Calculated properties

At the r2SCAN+rVV10 level, a single In adatom on 4H-SiC(0001), with one H on each top Si atom (remark: may depend on the cell and k-mesh) shows a d$_{min}$(adatom–H) at the saddle point of the lowest-energy hopping path of 2.43 Å, a perpendicular height at the transition state for the most favourable hop, referenced to the clean surface's highest atom of 2.08 Å, an atoms-in-molecules (AIM) charge at the saddle point of the minimum-barrier hop of 0.21 e and an adatom spin moment magnitude (Hirshfeld) at the lowest-barrier hopping saddle point of 0.65 Bohr magnetons.

According to r2SCAN+rVV10, an isolated palladium adatom on TiN(111) with NH groups filling all nitrogen sites of the next growth layer (remark: an idealized termination) has a shortest interatomic distance to H at the equilibrium adsorption site (lowest in energy) of 2.21 Å, an adsorption height at the most stable site, measured from the clean surface's topmost atom of 0.63 Å, a Bader charge in the most favourable adsorption site of 0.07 e and an absolute Hirshfeld spin moment of the adatom at its most stable site of 0.00 Bohr magnetons.